DFT results

* Cs3Pb2C3O9I [C2/m, No. 12]: r2SCAN electrons per atom (filled shells, Cs 5p) 6.0, band centre from the valence band top (filled shells, Cs 5p) -7.03 eV, electrons per atom (filled shells, Pb 6s) 1.8, band centre from the valence band top (filled shells, Pb 6s) -5.72 eV, electrons per atom (filled shells, Pb 6p) 1.1, band centre from the valence band top (filled shells, Pb 6p) -2.99 eV
* ScKGe2Cl8 [P-1, No. 2]: r2SCAN+rVV10 electrons per atom (filled shells, Cl 3p) 5.4, band centre from the valence band top (filled shells, Cl 3p) -1.98 eV
* CH2O2·HF [Pnma, No. 62]: r2SCAN+rVV10 electrons per atom (filled shells, C 2p) 2.0, band centre from the valence band top (filled shells, C 2p) -5.53 eV, electrons per atom (filled shells, H 1s) 0.5, band centre from the valence band top (filled shells, H 1s) -6.08 eV, electrons per atom (filled shells, O 2p) 4.7, band centre from the valence band top (filled shells, O 2p) -3.20 eV
* BaMo2O16P4 [P2_1/c, No. 14]: r2SCAN+U electrons per atom (filled shells, O 2p) 5.0, band centre from the valence band top (filled shells, O 2p) -3.66 eV
* CaPtGeSi2 [I4mm]: r2SCAN electrons per atom (filled shells, Pt 5d) 9.0, band centre from the Fermi level (filled shells, Pt 5d) -4.84 eV, electrons per atom (filled shells, Ge 4s) 1.5, band centre from the Fermi level (filled shells, Ge 4s) -9.07 eV, electrons per atom (filled shells, Ge 4p) 3.1, band centre from the Fermi level (filled shells, Ge 4p) -3.85 eV
* Pd5MgCeP2 [P4/mmm, No. 123]: r2SCAN electrons per atom (filled shells, Ce 5d) 2.1, band centre from the Fermi level (filled shells, Ce 5d) -3.74 eV, electrons per atom (filled shells, Ce 4f) 1.2, band centre from the Fermi level (filled shells, Ce 4f) -0.58 eV, electrons per atom (filled shells, Pd 4d) 9.3, band centre from the Fermi level (filled shells, Pd 4d) -3.42 eV
* AuCoZr2 [Amm2, No. 38]: r2SCAN electrons per atom (filled shells, Zr 4d) 3.1, band centre from the Fermi level (filled shells, Zr 4d) -2.12 eV, electrons per atom (filled shells, Co 3d) 7.8, band centre from the Fermi level (filled shells, Co 3d) -2.01 eV, electrons per atom (filled shells, Au 5d) 9.4, band centre from the Fermi level (filled shells, Au 5d) -5.89 eV
* BiLaCaBaO6 [P4_2/nnm, No. 134]: r2SCAN electrons per atom (filled shells, Bi 6s) 0.9, band centre from the valence band top (filled shells, Bi 6s) -8.02 eV, electrons per atom (filled shells, Bi 6p) 1.1, band centre from the valence band top (filled shells, Bi 6p) -3.42 eV, electrons per atom (filled shells, O 2p) 5.1, band centre from the valence band top (filled shells, O 2p) -1.33 eV
* Sc5Sb4Se [Immm, No. 71]: r2SCAN electrons per atom (filled shells, Sc 3d) 1.8, band centre from the Fermi level (filled shells, Sc 3d) -2.68 eV, electrons per atom (filled shells, Sb 5s) 1.6, band centre from the Fermi level (filled shells, Sb 5s) -9.76 eV, electrons per atom (filled shells, Sb 5p) 4.0, band centre from the Fermi level (filled shells, Sb 5p) -2.87 eV
* Cs2NaLuF6 [Fm-3m]: r2SCAN electrons per atom (filled shells, F 2p) 5.7, band centre from the valence band top (filled shells, F 2p) -1.73 eV
* Cr2FeBaO8 [P-1, No. 2]: r2SCAN+U electrons per atom (filled shells, Ba 5p) 5.9, band centre from the valence band top (filled shells, Ba 5p) -12.16 eV, electrons per atom (filled shells, Fe 3d) 6.0, band centre from the valence band top (filled shells, Fe 3d) -3.87 eV, electrons per atom (filled shells, Cr 3d) 3.9, band centre from the valence band top (filled shells, Cr 3d) -5.51 eV
* Au2MnCuO6 [C2/c, No. 15]: r2SCAN+U electrons per atom (filled shells, O 2p) 5.0, band centre from the valence band top (filled shells, O 2p) -3.92 eV